Formula	Symmetry	System	Functional	Calculated widest gap near the Fermi level [eV]	Calculated gap between filled and empty levels [eV]
monoclinic Bi3ScS6	P2_1/m	neutral V_Sc, 40-atom cell	HSE06	1.567	0.000
monoclinic GaSc3N4	C2/m	-	HSE06	1.642	1.642